Computed values

Fe₂NiAs₂Te₄ (space group P2₁/c, No. 14) / r2SCAN+rVV10 / formation enthalpy: -0.13 eV per atom
Th2N3H (space group P3m1) / r2SCAN+rVV10 / formation enthalpy: -1.55 eV per atom
SnNa₂Se₃ (space group Cc, No. 9) / r2SCAN+rVV10 / formation enthalpy: -0.90 eV per atom
TaS₂Cl₂ (space group C2/m, No. 12) / r2SCAN+rVV10 / formation enthalpy: -1.23 eV per atom
Pd₃Li₄H₃ (space group P4/mmm, No. 123) / r²SCAN / formation enthalpy: -0.43 eV per atom
ZnPb₂F₆ (space group Cmce, No. 64) / r²SCAN / formation enthalpy: -2.58 eV per atom
Ag₂Pd₈As (space group P4/mmm, No. 123) / r²SCAN / formation enthalpy: -0.17 eV per atom
ReTaO₆ (space group Fm3̄m, No. 225) / r²SCAN / formation enthalpy: -2.24 eV per atom
Al₄PaHo (space group P6/mmm, No. 191) / r²SCAN / formation enthalpy: -0.37 eV per atom
Ga₂Nb (space group Cmcm, No. 63) / r²SCAN / formation enthalpy: -0.35 eV per atom
AgLi₃Cl₄ (space group P4̄3m, No. 215) / r²SCAN / formation enthalpy: -1.69 eV per atom
Na5C2H3Cl5 (space group P2/m) / r²SCAN / formation enthalpy: -1.42 eV per atom